r2SCAN gives Y6Co2Ga (Immm) a formation energy from the elements of -0.22 eV/atom.

r2SCAN+U, scaled to measurement gives barium calcium tungsten oxide (No. 225) a Mn²⁺ emission energy (r2SCAN+U) of 1.85 eV.